{"formula": "zinc-blende GaP", "sg": "F-43m", "case": "Cd on Ga's site next to Zn on Ga's site, charge -1, spin 1/2, about Cs symmetry, nucleus: P with 3 Ga at 2.34 to 2.36 Å and 1 Zn at 2.39 Å, 3.69 Å from the atom with the most spin", "xc": "r2SCAN on HSE06 geometries", "N↑ − N↓ in the atom's Voronoi cell [electrons]": 0.109}
{"formula": "zinc-blende SiGe", "sg": "F-43m", "case": "Se on Si's site, an ordered alloy, charge +1, spin 1/2, about Td symmetry, nucleus: Ge with 4 Si at 2.40 Å, 3.93 Å from the atom with the most spin, mean of 12 alike", "xc": "DD-PBE0 on HSE06 geometries", "N↑ − N↓ in the atom's Voronoi cell [electrons]": 0.003}
{"formula": "amorphous indium gallium zinc oxide with an atomic ratio of In:Ga:Zn = 1:2:1", "case": "O atom (bonded to 2 In and 2 Ga; 3.63 Å from the defect) at an O vacancy (charge +2; the missing O was bonded to 2 In, 1 Ga and 1 Zn; nearest metals In at 2.3 Å, In at 2.5 Å, Ga at 2.5 Å, Zn at 2.5 Å and In at 3.3 Å)", "xc": "r²SCAN", "remark": "not checked against measurements; a learned potential made the glass; without the cell's charged background, about 0.2 eV higher per unit of positive charge; with the core hole its sign may differ", "initial-state contribution to the O 1s binding energy shift from the average over O atoms in the defect-free film [eV]": 0.19, "initial-state O 1s core-level binding energy shift relative to the same atom in the defect-free structure [eV]": 0.06}
{"formula": "α-cristobalite SiO2(101) with 4.9 single silanols per nm²", "case": "band of the bend of CH bonded to two C and Hf (mixed with the C-C stretch of CH bonded to two C and Hf; the 2nd highest in wavenumber of 4 such; 6 modes per cell) at the reacting site after the step O-H* + Hf(MeCp)2Me(OMe) → O-Hf(MeCp)2Me* + MeOH, 1.6 nm² cell", "xc": "r2SCAN+rVV10", "remark": "not checked against measurements; the product may have lower forms", "IR intensity per cell with the field normal to the surface [km/mol]": 22}
{"formula": "interstitial O in amorphous In-Ga-Zn oxide (In:Ga:Zn = 10:1:1)", "case": "at a site where it rests at charge 0 as a peroxide ion, with O bonded to In at 2.17 Å, In at 2.21 Å, and O bonded to In at 2.16 Å, In at 2.24 Å", "xc": "HSE06 (relaxed in HSE06)", "remark": "a learned potential made the glass; not checked against measurements, and a related check on crystals missed; one site in one model", "(2-/-) CTL below the CBM [eV]": 0.83, "(2-/-) CTL above the VBM [eV]": 1.27}
{"formula": "reactant complex of the gas-phase ligand exchange Co(tmeda)Cl2 + AlH(CH3)2 → CoH(tmeda)Cl + Al(CH3)2Cl", "case": "quartet; tmeda: tetramethylethylenediamine", "xc": "ωB97M-V//ωB97X-D3(BJ)", "remark": "not checked against measurements", "enthalpy relative to the separated reactants at 298 K [kJ/mol]": -90.3}
{"formula": "gaseous LaCl2(SMe)", "case": "name: dichloro(methanethiolato)lanthanum", "xc": "G0W0@ωB97X-D3(BJ)//ωB97X-D3(BJ)", "remark": "not checked against measurements", "binding energy of occupied level 7 counted down from the HOMO, degenerate levels counted once [eV]": 12.8, "binding energy of occupied level 8 counted down from the HOMO, degenerate levels counted once [eV]": 15.4, "binding energy of occupied level 9 counted down from the HOMO, degenerate levels counted once [eV]": 19.8, "binding energy of occupied level 10 counted down from the HOMO, degenerate levels counted once [eV]": 23.1, "binding energy of occupied level 11 counted down from the HOMO, degenerate levels counted once [eV]": 23.6, "binding energy of occupied level 12 counted down from the HOMO, degenerate levels counted once [eV]": 24.1}
{"formula": "the reaction IrCp(CO)2* + O* → Ir(CO)2* + cyclo[CH(O)CHCHCHCH]* on Ir(211) precovered with 7.7 O per nm²", "case": "1.82 nm² cell", "xc": "r2SCAN+rVV10//rev-vdW-DF2", "remark": "the same calculation in rev-vdW-DF2 missed its lab check on clean surfaces' barriers; a lower path, on which other bonds change too, may exist; only an estimate, as no saddle converged; the clean surface's cell may differ in width; the clean surface's value is doubtful", "TS energy shift, covered minus clean surface, gas-referenced [eV]": 3.90}
{"formula": "H-passivated diamond(111) surface, with every outermost C atom capped by one H", "case": "ordered monolayer of the alkene C20H40 (C-H* + R-CH=CH2 → C-CH2CH2R*, R = octadecyl), molecules packed at 3.65 per nm², 1 to a cell", "xc": "BEEF-vdW on rev-vdW-DF2 geometries", "remark": "not checked against measurements", "reaction energy per molecule relative to the uncoated surface and gas-phase molecules (negative = favorable) [eV]": -1.17}
{"formula": "gas-phase ion-pair formation e⁻ + VCp(OH) → V(OH)⁺ + Cp⁻ + e⁻", "xc": "B2GP-PLYP-D3(BJ)//ωB97X-D3(BJ)", "remark": "not checked against measurements", "minimum energy thermochemically required for the reaction at 0 K [eV]": 9.58}
{"formula": "oxidative attack of aqueous H2O2 on the Si–C bond of the Si(OSiH3)(OH)2-CH3 cluster used to model a low-κ organosilicate", "case": "stepwise oxidation mechanism, 3 additional explicit waters, etchant concentration 1 mol/L", "xc": "ωB97M-V/SMD//B3LYP-D4", "remark": "this method missed its lab check; probably too high, as this functional overestimates saddles with a long O-O bond", "Gibbs energy of the second transition state relative to the separated reactants (C-O forms, Si-C breaks and O-O breaks, 25 °C) [kJ/mol]": 170.5}
{"formula": "polar orthorhombic ZrO2 (space group Pca2_1) with 6.25% of the cations replaced by La and 3.12% of the anions replaced by Cl", "case": "stress-free, one Zr30La2O62Cl2 SQS, monodomain, 1 = long axis, 3 = polarization direction with fluorite as the nonpolar reference", "xc": "r²SCAN", "remark": "not checked against measurements", "elastic stiffness C11 [GPa]": 306, "elastic stiffness C22 [GPa]": 340, "elastic stiffness C33 [GPa]": 331, "elastic stiffness C23 [GPa]": 110, "elastic stiffness C13 [GPa]": 84, "elastic stiffness C12 [GPa]": 121}
{"formula": "amorphous indium gallium zinc oxide with an atomic ratio of In:Ga:Zn = 1:3:2", "case": "Ga atom (with a share of the trapped electrons; neighbours O at 1.84, 1.95 and 2.05 Å; nearest metal Zn at 2.45 Å; 1.38 Å from the defect) at an O vacancy (charge 0; the missing O was bonded to 1 Ga and 3 Zn; nearest metals Zn at 1.2 Å, Ga at 1.4 Å, Zn at 3.0 Å, Zn at 3.2 Å and Ga at 3.2 Å)", "xc": "LAK on r2SCAN geometries", "remark": "such values missed their lab check; a learned potential made the glass; includes a lasting rearrangement of the glass", "gallium-71 quadrupolar coupling C_Q [MHz]": -31.0, "η_Q": 0.44}
{"formula": "gaseous AsOBr3", "case": "name: tribromooxoarsenic", "xc": "G0W0@ωB97X-D3(BJ)//ωB97X-D3(BJ)", "remark": "not checked against measurements", "binding energy of occupied level 9 counted down from the HOMO, degenerate levels counted once [eV]": 25.1, "binding energy of occupied level 10 counted down from the HOMO, degenerate levels counted once [eV]": 26.1, "binding energy of occupied level 11 counted down from the HOMO, degenerate levels counted once [eV]": 29.9}
{"formula": "(-111) facet of monoclinic HfO2, bare before replacement of O by 2 Br at 0.8 nm⁻²", "case": "recoil ejection of HfBr2 from the surface, E_kick = 18.18 eV away from the surface along its normal, on HfBr2 as a whole incl. bridging ligands, single run, 5 Hf-O and 3 Br-Hf anchoring bonds, Hf 1.98 Å below the topmost atom, 1.31 nm² cell, 0 K", "xc": "r2SCAN molecular dynamics", "potential energy gained by the system at time 16.56 fs [eV]": 1.86, "potential energy gained by the system at time 34.43 fs [eV]": 4.52, "potential energy gained by the system at time 55.43 fs [eV]": 6.66, "potential energy gained by the system at time 76.43 fs [eV]": 7.59, "potential energy gained by the system at time 103.42 fs [eV]": 9.38, "potential energy gained by the system at time 133.42 fs [eV]": 10.71}
{"formula": "orthorhombic RhSi", "sg": "Pnma", "case": "interstitial Be (Be_i)", "xc": "r²SCAN", "net Bader charge of beryllium [e]": 1.60, "atomic magnetic moment of beryllium [μB]": 0, "defect relaxation volume [Å^3]": 7.1, "shortest beryllium-silicon distance [Å]": 2.14, "shortest beryllium-rhodium distance [Å]": 2.29}